Simulation summary

We ran HSE06 on r2SCAN geometries on a Zn atom (bonded to 4 O at 1.94 to 2.11 Å) in Ga-Zn-O in the amorphous phase (Ga:Zn at. ratio 1:5) (quenched structure 6, no defects) (remark: such values missed their lab check; a learned potential made the glass) and found that its quadrupole coupling C_Q of ⁶⁷Zn is -19.2 MHz.